Task: estimate the ωB97M-V/SMD//B3LYP-D4 with no outer waters result for [Pd(C2H8N2)(OH)(H2O)]⁺ in aqueous solution (square planar, singlet, ligand bound by 2 amine N; ligand, in any protonation state: ethylenediamine).
Answer: IAO partial charge of Pd 0.90 e, intrinsic atomic orbital charge on the ethylenediamine ligand 0.60 e, aqua ligand charge (IAO) 0.16 e, sum of IAO atomic charges over the OH ligand -0.66 e and charge of the most positive hydrogen atom in the intrinsic atomic orbital basis 0.443 e